Simulation summary

compound, symmetry, system, theory, cell volume per atom [Å³ per atom]
NiCoSi₂, P2₁, biaxially strained by +1.2% in the (010) plane, GGA-PBEsol, 10.9